| formula | space group | system | method | remark | result |
|---|---|---|---|---|---|
| Cu3Pd12Sb4 | P6_3/m, hexagonal | (0001) slab | PET-MAD, on structures that it relaxed and DFT didn't | on (0001), next to Cu and Pd | H2 dissociation final-state energy EFS (adjacent fragments, ML potential energies and geometries) -0.71 eV |
| Pt2Cu5PbO12 | Pn-3, cubic | (100) slab | r²SCAN | - | E_surf 1.22 J m⁻² |
| HfAlTe3 | P-3m1, trigonal | no spin | r²SCAN+rVV10 | - | atomic volume 30.2 Å³ per atom |
| AgHgCd2InTeS4 | C2221 | - | r²SCAN+rVV10 | - | formation energy per atom -0.52 eV/atom |